Calculated properties

r²SCAN run on PrRuGe (P4/nmm, No. 129) finished: B0 = 83 GPa
LDA run on TaNb3Ir5Ga (P2/m) finished: B0 = 288 GPa
r²SCAN run on X2-Sc2SiO5 finished: B0 = 134 GPa
r²SCAN run on HfRu8Si7 (P4/mmm, No. 123) finished: B0 = 269 GPa